Computed values

* Cs₂NiO₃ (Cmcm, No. 63): a learned potential relative energy of the lowest competing CSP structure (this crystal = 0, both MLIP-relaxed) -112 meV per atom
* UNiGa2 (Cmcm): r²SCAN magnetic moment 0.0 Bohr magnetons per atom